Simulation summary

- K2TlUCl8 in No. 10: r2SCAN+U magnetisation 0.027 T
- HgPu2F7 in P-1: r2SCAN+U magnetisation 0.54 T, spin polarisation at Fermi level 100 %